Relaxed structures from a DFT study of Hf at the Σ3 (112)[1-10] symmetric tilt grain boundary in fcc Cu

They can include metastable forms and reference structures, such as a clean host or a free molecule. Learned potentials proposed many of the starting structures, and made any amorphous part.

A periodic cell (Cu231Hf), relaxed in r2SCAN with the first 20 atoms held:
232
Lattice="5.0567 6.1932 0 -5.0567 6.1932 0 0 0 42.5377" pbc="T T T"
Cu 0 0.061 0.922
Cu -1.264 4.151 0.874
Cu 1.264 4.15 0.874
Cu -2.528 6.254 0.922
Cu 0 6.254 0.922
Cu 2.528 6.254 0.922
Cu -1.264 10.344 0.874
Cu 1.264 10.344 0.874
Cu -2.529 3.63 40.982
Cu 0 3.63 40.982
Cu 2.529 3.63 40.982
Cu 0 9.823 40.982
Cu -3.793 5.758 41.424
Cu -1.264 5.758 41.424
Cu 1.264 5.758 41.424
Cu 3.793 5.758 41.424
Cu -1.264 1.926 42.401
Cu 1.264 1.926 42.401
Cu -1.264 8.119 42.401
Cu 1.264 8.119 42.401
Cu 0.001 2.327 2.018
Cu -2.527 8.521 2.019
Cu 0.001 8.521 2.019
Cu 2.53 8.521 2.018
Cu -3.791 6.579 2.951
Cu -1.263 6.578 2.951
Cu 1.266 6.579 2.951
Cu 3.794 6.578 2.951
Cu -2.526 4.494 3.226
Cu 0.003 4.494 3.226
Cu 2.531 4.494 3.227
Cu 0.002 10.687 3.226
Cu -1.262 2.532 4.196
Cu 1.267 2.532 4.197
Cu -1.262 8.725 4.197
Cu 1.266 8.726 4.197
Cu 0.001 0.483 5.017
Cu -2.528 6.676 5.017
Cu 0.002 6.676 5.017
Cu 2.529 6.676 5.018
Cu -1.264 4.611 5.535
Cu 1.265 4.612 5.537
Cu -1.264 10.805 5.538
Cu 1.264 10.805 5.537
Cu 0 2.577 6.376
Cu -2.528 8.771 6.378
Cu 0 8.77 6.378
Cu 2.529 8.77 6.377
Cu -3.794 6.699 7.138
Cu -1.266 6.699 7.135
Cu 1.263 6.699 7.138
Cu 3.791 6.698 7.138
Cu -2.531 4.638 7.775
Cu -0.003 4.639 7.775
Cu 2.525 4.639 7.778
Cu -0.003 10.831 7.778
Cu -1.267 2.584 8.556
Cu 1.26 2.585 8.556
Cu -1.267 8.777 8.557
Cu 1.262 8.778 8.556
Cu -0.005 0.517 9.294
Cu -2.532 6.71 9.291
Cu -0.004 6.71 9.292
Cu 2.525 6.71 9.295
Cu -1.27 4.649 9.977
Cu 1.258 4.65 9.982
Cu 3.787 4.649 9.984
Cu -3.797 4.65 9.983
Cu -0.006 2.589 10.737
Cu -2.535 8.783 10.736
Cu -0.004 8.783 10.736
Cu 2.523 8.783 10.737
Cu -3.799 6.721 11.465
Cu -1.27 6.718 11.463
Cu 1.258 6.72 11.465
Cu 3.786 6.719 11.47
Cu -2.533 4.657 12.168
Cu -0.011 4.656 12.168
Cu 2.519 4.657 12.172
Cu -0.006 10.85 12.172
Cu -1.272 2.595 12.924
Cu 1.253 2.597 12.924
Cu -1.272 8.788 12.915
Cu 1.26 8.79 12.924
Cu -0.007 0.533 13.648
Cu -2.537 6.727 13.639
Cu -0.009 6.727 13.639
Cu 2.518 6.727 13.648
Cu -3.79 4.664 14.347
Cu 1.242 4.664 14.347
Cu 3.783 4.662 14.347
Cu -1.274 4.664 14.355
Cu -0.02 2.6 15.122
Cu -2.541 8.791 15.105
Cu -0.007 8.792 15.105
Cu 2.528 8.794 15.122
Cu -3.798 6.738 15.824
Cu -1.275 6.731 15.815
Cu 1.248 6.738 15.824
Cu 3.782 6.735 15.833
Cu -2.533 4.668 16.541
Cu -0.019 4.669 16.541
Cu 2.495 4.667 16.493
Cu 0.01 10.86 16.494
Cu 1.233 2.604 17.305
Cu -1.277 8.783 17.292
Cu 1.27 8.798 17.304
Cu -1.276 2.626 17.37
Cu -0.009 0.569 18
Cu -2.541 6.724 17.996
Cu -0.013 6.725 17.996
Cu 2.512 6.763 18
Cu 3.779 4.683 18.578
Cu -1.278 4.692 18.738
Cu 1.274 4.66 18.705
Cu 1.227 10.852 18.705
Cu -2.602 8.773 19.495
Cu 0.047 8.774 19.494
Cu -0.024 2.641 19.656
Cu 2.526 8.834 19.655
Cu -3.818 6.68 20.14
Cu 1.264 6.68 20.14
Cu 3.78 6.713 20.135
Cu -1.277 6.786 20.187
Cu -1.276 4.325 21.116
Cu 1.162 4.321 21.111
Hf -1.275 10.368 21.109
Cu 1.342 10.513 21.11
Cu -1.278 2.109 22.134
Cu 1.328 2.13 22.093
Cu 1.174 8.323 22.095
Cu 0.014 0.034 22.221
Cu -2.551 6.159 22.183
Cu -0.005 6.16 22.183
Cu 2.488 6.226 22.221
Cu -1.278 8.152 22.587
Cu -2.529 3.919 23.319
Cu -0.027 3.919 23.32
Cu 2.467 3.922 23.41
Cu 0.034 10.115 23.412
Cu -1.278 5.913 24.238
Cu 3.779 5.893 24.237
Cu -3.79 5.897 24.254
Cu 1.233 5.897 24.254
Cu -0.013 1.79 24.563
Cu 2.515 7.984 24.561
Cu -2.571 7.974 24.718
Cu 0.016 7.973 24.719
Cu -1.277 3.777 25.522
Cu 1.219 3.785 25.57
Cu -1.277 9.972 25.56
Cu 1.284 9.977 25.57
Cu -2.533 5.847 26.343
Cu -0.02 5.847 26.343
Cu 2.515 5.844 26.327
Cu -0.011 12.038 26.327
Cu -1.275 1.711 26.887
Cu 1.239 1.71 26.925
Cu -1.275 7.905 26.946
Cu 1.268 7.903 26.924
Cu -2.525 3.755 27.734
Cu -0.024 3.755 27.734
Cu 2.512 3.754 27.727
Cu -0.005 9.947 27.727
Cu -3.802 5.821 28.473
Cu -1.274 5.821 28.483
Cu 1.254 5.822 28.473
Cu 3.783 5.82 28.464
Cu -0.013 1.686 29.136
Cu -2.54 7.88 29.147
Cu -0.005 7.88 29.147
Cu 2.525 7.88 29.135
Cu -1.272 3.74 29.919
Cu 1.254 3.741 29.904
Cu -1.272 9.933 29.904
Cu 1.258 9.934 29.904
Cu -2.536 5.803 30.642
Cu -0.007 5.804 30.642
Cu 2.522 5.804 30.633
Cu -0.009 11.997 30.633
Cu -1.271 1.669 31.337
Cu 1.255 1.669 31.337
Cu -1.271 7.862 31.341
Cu 1.26 7.863 31.337
Cu -2.536 3.727 32.09
Cu -0.004 3.726 32.09
Cu 2.521 3.727 32.084
Cu -0.006 9.921 32.084
Cu -3.799 5.787 32.812
Cu -1.27 5.786 32.815
Cu 1.26 5.787 32.811
Cu 3.787 5.786 32.81
Cu -0.005 1.654 33.522
Cu -2.534 7.847 33.52
Cu -0.003 7.847 33.52
Cu 2.525 7.847 33.522
Cu -1.269 3.711 34.274
Cu 1.261 3.712 34.275
Cu -1.268 9.905 34.271
Cu 1.259 9.905 34.275
Cu -2.532 5.771 34.988
Cu -0.003 5.771 34.988
Cu 2.525 5.771 34.987
Cu -0.003 11.964 34.987
Cu -1.267 1.64 35.699
Cu 1.262 1.64 35.698
Cu -1.267 7.833 35.696
Cu 1.262 7.833 35.698
Cu -2.53 3.698 36.472
Cu -0.002 3.697 36.471
Cu 2.527 3.698 36.471
Cu -0.003 9.891 36.472
Cu -3.794 5.752 37.158
Cu -1.266 5.752 37.158
Cu 1.263 5.753 37.158
Cu 3.791 5.752 37.157
Cu -0.001 1.626 37.865
Cu -2.529 7.819 37.863
Cu -0.001 7.82 37.863
Cu 2.528 7.82 37.865
Cu -1.265 3.68 38.691
Cu 1.264 3.681 38.69
Cu -1.265 9.874 38.692
Cu 1.264 9.874 38.69
Cu -2.528 5.73 39.312
Cu 0 5.73 39.312
Cu 2.529 5.73 39.312
Cu 0 11.923 39.312
Cu -1.263 1.611 40.018
Cu 1.266 1.611 40.017
Cu -1.263 7.804 40.017
Cu 1.265 7.804 40.017

A periodic cell (Cu231Hf), relaxed in r2SCAN with the first 20 atoms held:
232
Lattice="5.0567 6.1932 0 -5.0567 6.1932 0 0 0 42.5377" pbc="T T T"
Cu 0 0.061 0.922
Cu -1.264 4.151 0.874
Cu 1.264 4.15 0.874
Cu -2.528 6.254 0.922
Cu 0 6.254 0.922
Cu 2.528 6.254 0.922
Cu -1.264 10.344 0.874
Cu 1.264 10.344 0.874
Cu -2.529 3.63 40.982
Cu 0 3.63 40.982
Cu 2.529 3.63 40.982
Cu 0 9.823 40.982
Cu -3.793 5.758 41.424
Cu -1.264 5.758 41.424
Cu 1.264 5.758 41.424
Cu 3.793 5.758 41.424
Cu -1.264 1.926 42.401
Cu 1.264 1.926 42.401
Cu -1.264 8.119 42.401
Cu 1.264 8.119 42.401
Cu 0.001 2.329 2.019
Cu -2.527 8.523 2.019
Cu 0.001 8.523 2.019
Cu 2.53 8.523 2.018
Cu -3.791 6.584 2.953
Cu -1.263 6.584 2.953
Cu 1.266 6.584 2.953
Cu 3.794 6.584 2.953
Cu -2.526 4.5 3.222
Cu 0.003 4.5 3.223
Cu 2.531 4.5 3.223
Cu 0.002 10.693 3.223
Cu -1.262 2.542 4.197
Cu 1.266 2.542 4.197
Cu -1.262 8.735 4.197
Cu 1.266 8.735 4.197
Cu 0.001 0.496 5.018
Cu -2.527 6.689 5.019
Cu 0.001 6.689 5.019
Cu 2.529 6.689 5.02
Cu -1.264 4.625 5.535
Cu 1.264 4.625 5.535
Cu -1.264 10.819 5.535
Cu 1.264 10.819 5.535
Cu 0 2.593 6.378
Cu -2.528 8.786 6.377
Cu 0 8.786 6.378
Cu 2.528 8.786 6.377
Cu -3.795 6.717 7.138
Cu -1.265 6.716 7.138
Cu 1.263 6.716 7.139
Cu 3.791 6.717 7.139
Cu -2.531 4.657 7.775
Cu -0.003 4.657 7.776
Cu 2.526 4.657 7.776
Cu -0.003 10.85 7.776
Cu -1.267 2.604 8.557
Cu 1.261 2.604 8.557
Cu -1.267 8.797 8.557
Cu 1.261 8.797 8.557
Cu -0.004 0.538 9.295
Cu -2.533 6.731 9.292
Cu -0.004 6.731 9.295
Cu 2.524 6.731 9.294
Cu -3.798 4.671 9.981
Cu -1.27 4.671 9.981
Cu 1.259 4.671 9.982
Cu 3.787 4.671 9.982
Cu -0.005 2.613 10.738
Cu -2.534 8.806 10.739
Cu -0.006 8.806 10.739
Cu 2.523 8.806 10.739
Cu -3.798 6.744 11.465
Cu -1.272 6.744 11.465
Cu 1.258 6.744 11.467
Cu 3.786 6.744 11.466
Cu -2.536 4.682 12.169
Cu -0.009 4.682 12.17
Cu 2.521 4.682 12.17
Cu -0.007 10.875 12.17
Cu -1.272 2.622 12.926
Cu 1.256 2.621 12.926
Cu -1.272 8.814 12.926
Cu 1.256 8.815 12.926
Cu -0.009 0.562 13.642
Cu -2.537 6.753 13.645
Cu -0.009 6.755 13.642
Cu 2.52 6.754 13.645
Cu -3.801 4.691 14.349
Cu -1.275 4.691 14.349
Cu 1.253 4.69 14.348
Cu 3.784 4.69 14.347
Cu -0.011 2.631 15.126
Cu -2.538 8.822 15.123
Cu -0.01 8.824 15.126
Cu 2.518 8.823 15.123
Cu -3.805 6.768 15.817
Cu -1.274 6.768 15.817
Cu 1.253 6.767 15.818
Cu 3.782 6.767 15.818
Cu -2.54 4.698 16.52
Cu -0.016 4.701 16.515
Cu 2.516 4.698 16.508
Cu -0.008 10.894 16.515
Cu -1.28 2.637 17.34
Cu 1.254 2.64 17.345
Cu -1.279 8.833 17.344
Cu 1.255 8.831 17.34
Cu -0.014 0.592 17.983
Cu -2.542 6.78 17.972
Cu -0.012 6.785 17.983
Cu 2.515 6.79 17.985
Cu -3.808 4.693 18.676
Cu -1.276 4.693 18.677
Cu 1.256 4.716 18.652
Cu 3.773 4.716 18.652
Cu -0.022 2.683 19.615
Cu -2.543 8.87 19.648
Cu -0.007 8.877 19.616
Cu 2.515 8.878 19.656
Cu -3.809 6.699 20.087
Cu -1.278 6.699 20.087
Cu 1.247 6.761 20.117
Cu 3.781 6.76 20.117
Cu 1.203 4.428 21.023
Cu -1.231 10.62 21.024
Cu -1.301 4.399 21.084
Cu 1.273 10.592 21.084
Cu 1.138 2.15 21.889
Cu -1.169 8.343 21.889
Cu -1.306 2.175 22.091
Cu 1.275 8.367 22.092
Cu -0.026 0.048 22.194
Cu -0.005 6.241 22.194
Cu -2.544 6.312 22.187
Cu 2.513 6.272 22.179
Hf 2.514 3.847 23.297
Cu -2.543 4.006 23.27
Cu -0.089 3.995 23.263
Cu 0.059 10.187 23.261
Cu -3.8 5.921 24.243
Cu -1.289 5.922 24.243
Cu 1.22 5.965 24.277
Cu 3.805 5.966 24.276
Cu 0.044 1.863 24.457
Cu 2.512 8.031 24.477
Cu -0.077 8.056 24.457
Cu -2.545 7.907 24.825
Cu -1.291 3.774 25.492
Cu 1.259 9.968 25.491
Cu 1.205 3.78 25.594
Cu -1.237 9.973 25.596
Cu -0.036 5.83 26.341
Cu 2.513 5.828 26.328
Cu 0.004 12.024 26.341
Cu -2.544 5.81 26.355
Cu -1.276 1.702 26.828
Cu 1.248 7.895 26.826
Cu 1.226 1.693 26.949
Cu -1.255 7.886 26.949
Cu -2.542 3.72 27.7
Cu -0.044 3.74 27.743
Cu 2.515 3.734 27.732
Cu 0.018 9.933 27.743
Cu -3.8 5.803 28.483
Cu -1.282 5.803 28.483
Cu 1.25 5.806 28.457
Cu 3.782 5.807 28.457
Cu -0.024 1.67 29.129
Cu -2.539 7.864 29.145
Cu 0.002 7.863 29.128
Cu 2.517 7.86 29.099
Cu -1.288 3.723 29.909
Cu 1.248 3.724 29.899
Cu -1.27 9.917 29.899
Cu 1.267 9.916 29.909
Cu -2.538 5.789 30.642
Cu -0.009 5.788 30.632
Cu 2.518 5.787 30.622
Cu -0.011 11.982 30.632
Cu -1.277 1.654 31.324
Cu 1.253 1.655 31.332
Cu -1.27 7.848 31.332
Cu 1.26 7.847 31.324
Cu -2.537 3.713 32.095
Cu -0.01 3.713 32.079
Cu 2.52 3.712 32.079
Cu -0.006 9.906 32.079
Cu -3.801 5.774 32.81
Cu -1.27 5.774 32.81
Cu 1.258 5.774 32.803
Cu 3.784 5.774 32.803
Cu -0.008 1.642 33.514
Cu -2.535 7.836 33.517
Cu -0.004 7.836 33.514
Cu 2.522 7.836 33.515
Cu -1.268 3.701 34.273
Cu 1.258 3.702 34.266
Cu -1.269 9.895 34.267
Cu 1.256 9.895 34.273
Cu -2.533 5.762 34.985
Cu -0.004 5.762 34.983
Cu 2.523 5.762 34.982
Cu -0.006 11.955 34.983
Cu -1.269 1.632 35.694
Cu 1.259 1.632 35.693
Cu -1.267 7.825 35.693
Cu 1.261 7.825 35.694
Cu -2.532 3.69 36.468
Cu -0.002 3.69 36.47
Cu 2.525 3.691 36.465
Cu -0.005 9.883 36.47
Cu -3.796 5.746 37.156
Cu -1.266 5.746 37.156
Cu 1.262 5.746 37.155
Cu 3.79 5.746 37.155
Cu -0.002 1.621 37.862
Cu -2.53 7.814 37.86
Cu -0.001 7.814 37.862
Cu 2.527 7.814 37.862
Cu -1.265 3.677 38.689
Cu 1.264 3.677 38.689
Cu -1.266 9.87 38.688
Cu 1.263 9.87 38.689
Cu -2.529 5.727 39.311
Cu 0 5.727 39.311
Cu 2.528 5.727 39.311
Cu -0.001 11.92 39.311
Cu -1.264 1.609 40.017
Cu 1.265 1.609 40.016
Cu -1.264 7.803 40.016
Cu 1.265 7.803 40.017

A periodic cell (Cu231Hf), relaxed in r2SCAN with the first 20 atoms held:
232
Lattice="5.0567 6.1932 0 -5.0567 6.1932 0 0 0 42.5377" pbc="T T T"
Cu 0 0.061 0.922
Cu -1.264 4.151 0.874
Cu 1.264 4.15 0.874
Cu -2.528 6.254 0.922
Cu 0 6.254 0.922
Cu 2.528 6.254 0.922
Cu -1.264 10.344 0.874
Cu 1.264 10.344 0.874
Cu -2.529 3.63 40.982
Cu 0 3.63 40.982
Cu 2.529 3.63 40.982
Cu 0 9.823 40.982
Cu -3.793 5.758 41.424
Cu -1.264 5.758 41.424
Cu 1.264 5.758 41.424
Cu 3.793 5.758 41.424
Cu -1.264 1.926 42.401
Cu 1.264 1.926 42.401
Cu -1.264 8.119 42.401
Cu 1.264 8.119 42.401
Cu 0.001 2.334 2.018
Cu -2.527 8.527 2.018
Cu 0.001 8.527 2.018
Cu 2.53 8.528 2.018
Cu -3.791 6.597 2.957
Cu -1.263 6.597 2.955
Cu 1.266 6.597 2.957
Cu 3.794 6.597 2.956
Cu -2.525 4.514 3.213
Cu 0.003 4.514 3.214
Cu 2.531 4.513 3.211
Cu 0.003 10.707 3.211
Cu -1.262 2.566 4.194
Cu 1.267 2.566 4.195
Cu -1.262 8.759 4.194
Cu 1.267 8.759 4.194
Cu 0.001 0.53 5.022
Cu -2.526 6.723 5.021
Cu 0.001 6.723 5.022
Cu 2.53 6.723 5.022
Cu -3.792 4.66 5.524
Cu -1.263 4.659 5.527
Cu 1.266 4.66 5.525
Cu 3.794 4.659 5.524
Cu 0.001 2.634 6.375
Cu -2.527 8.827 6.375
Cu 0.001 8.827 6.375
Cu 2.529 8.827 6.375
Cu -3.792 6.761 7.137
Cu -1.265 6.762 7.141
Cu 1.262 6.761 7.137
Cu 3.792 6.762 7.139
Cu -2.531 4.704 7.77
Cu -0.001 4.704 7.77
Cu 2.527 4.703 7.769
Cu -0.003 10.897 7.769
Cu -1.266 2.655 8.554
Cu 1.263 2.655 8.556
Cu -1.266 8.849 8.556
Cu 1.261 8.849 8.555
Cu -0.001 0.591 9.289
Cu -2.531 6.785 9.295
Cu -0.003 6.786 9.295
Cu 2.523 6.785 9.289
Cu -3.798 4.727 9.978
Cu -1.269 4.727 9.976
Cu 1.261 4.727 9.977
Cu 3.788 4.728 9.979
Cu -0.003 2.673 10.736
Cu -2.531 8.866 10.74
Cu -0.005 8.866 10.74
Cu 2.523 8.866 10.736
Cu -3.798 6.805 11.465
Cu -1.27 6.805 11.467
Cu 1.259 6.805 11.465
Cu 3.787 6.805 11.45
Cu -2.537 4.746 12.167
Cu -0.005 4.747 12.166
Cu 2.523 4.745 12.171
Cu -0.008 10.939 12.171
Cu -1.271 2.691 12.918
Cu 1.26 2.689 12.927
Cu -1.271 8.881 12.934
Cu 1.255 8.883 12.927
Cu -0.017 0.631 13.627
Cu -2.538 6.825 13.643
Cu -0.005 6.825 13.643
Cu 2.53 6.824 13.627
Cu -1.273 4.766 14.342
Cu -3.809 4.763 14.351
Cu 1.263 4.763 14.35
Cu 3.784 4.757 14.36
Cu -0.009 2.707 15.112
Cu -2.536 8.903 15.143
Cu -0.01 8.902 15.143
Cu 2.52 8.9 15.112
Cu -3.827 6.848 15.789
Cu -1.274 6.846 15.809
Cu 1.279 6.847 15.789
Cu 3.783 6.83 15.812
Cu -2.543 4.776 16.506
Cu -0.008 4.776 16.505
Cu 2.518 4.781 16.55
Cu -0.012 10.975 16.549
Cu -1.276 2.684 17.299
Cu 1.233 2.739 17.347
Cu 1.272 8.932 17.346
Cu -1.276 8.922 17.382
Cu -2.581 6.873 17.925
Cu 0.029 6.873 17.924
Cu -0.028 0.672 18.002
Cu 2.533 6.866 18.002
Cu -1.276 4.704 18.644
Cu -3.764 4.83 18.703
Cu 1.212 4.83 18.703
Cu 3.781 4.802 18.733
Cu -2.594 9.03 19.618
Cu 0.04 9.031 19.619
Cu -0.032 2.756 19.654
Cu 2.535 8.948 19.653
Cu -3.892 6.838 20.155
Hf -1.274 6.801 20.177
Cu 1.339 6.837 20.154
Cu 3.78 6.792 20.184
Cu 1.218 4.479 21.111
Cu 1.282 10.671 21.111
Cu -1.279 4.349 21.165
Cu -1.278 10.566 21.152
Cu 1.274 2.222 22.071
Cu 1.227 8.415 22.071
Cu -0.014 0.077 22.247
Cu -1.278 2.153 22.187
Cu 2.515 6.27 22.247
Cu -2.585 6.273 22.33
Cu 0.03 6.272 22.332
Cu -1.278 8.385 22.338
Cu -2.546 3.985 23.323
Cu -0.011 3.984 23.324
Cu 2.492 4.012 23.326
Cu 0.009 10.205 23.327
Cu -3.831 5.909 24.338
Cu -1.278 5.912 24.317
Cu 1.274 5.909 24.339
Cu 3.778 5.913 24.29
Cu -0.016 1.811 24.498
Cu -2.556 7.999 24.54
Cu -0.001 8 24.541
Cu 2.515 8.005 24.496
Cu -1.279 3.744 25.516
Cu 1.244 3.743 25.518
Cu -1.278 9.937 25.509
Cu 1.255 9.936 25.518
Cu -2.544 5.777 26.37
Cu -0.012 5.777 26.371
Cu 2.529 5.778 26.378
Cu -0.028 11.97 26.377
Cu -1.277 1.659 26.844
Cu 1.247 1.653 26.846
Cu 1.256 7.847 26.846
Cu -1.278 7.846 26.851
Cu -2.541 3.68 27.707
Cu -0.014 3.68 27.707
Cu 2.515 3.68 27.703
Cu -0.012 9.874 27.703
Cu -3.805 5.753 28.478
Cu -1.276 5.751 28.48
Cu 1.253 5.753 28.478
Cu 3.781 5.753 28.491
Cu -0.01 1.621 29.101
Cu -2.539 7.814 29.099
Cu -0.009 7.814 29.099
Cu 2.518 7.814 29.1
Cu -1.274 3.671 29.89
Cu 1.254 3.673 29.89
Cu -1.274 9.865 29.887
Cu 1.254 9.866 29.889
Cu -2.537 5.743 30.63
Cu -0.01 5.743 30.631
Cu 2.517 5.742 30.634
Cu -0.007 11.935 30.633
Cu -1.272 1.61 31.314
Cu 1.256 1.611 31.312
Cu -1.272 7.805 31.313
Cu 1.257 7.805 31.312
Cu -2.536 3.672 32.074
Cu -0.008 3.672 32.074
Cu 2.521 3.671 32.072
Cu -0.008 9.864 32.072
Cu -3.799 5.737 32.803
Cu -1.271 5.737 32.802
Cu 1.257 5.737 32.803
Cu 3.786 5.736 32.802
Cu -0.006 1.608 33.506
Cu -2.534 7.801 33.505
Cu -0.005 7.801 33.505
Cu 2.523 7.802 33.506
Cu -1.27 3.67 34.264
Cu 1.259 3.67 34.262
Cu -1.27 9.863 34.263
Cu 1.259 9.864 34.262
Cu -2.532 5.733 34.98
Cu -0.005 5.734 34.979
Cu 2.524 5.734 34.978
Cu -0.005 11.927 34.979
Cu -1.268 1.607 35.688
Cu 1.261 1.607 35.688
Cu -1.268 7.799 35.687
Cu 1.261 7.8 35.688
Cu -2.532 3.669 36.463
Cu -0.003 3.669 36.463
Cu 2.526 3.669 36.463
Cu -0.003 9.862 36.463
Cu -3.795 5.728 37.152
Cu -1.266 5.727 37.153
Cu 1.262 5.728 37.152
Cu 3.79 5.727 37.152
Cu -0.001 1.605 37.859
Cu -2.53 7.799 37.859
Cu -0.002 7.799 37.859
Cu 2.527 7.799 37.859
Cu -1.265 3.665 38.685
Cu 1.263 3.666 38.685
Cu -1.265 9.859 38.685
Cu 1.263 9.859 38.685
Cu -2.529 5.718 39.31
Cu 0 5.718 39.31
Cu 2.528 5.718 39.31
Cu 0 11.911 39.31
Cu -1.264 1.605 40.016
Cu 1.265 1.604 40.016
Cu -1.263 7.798 40.016
Cu 1.265 7.797 40.016
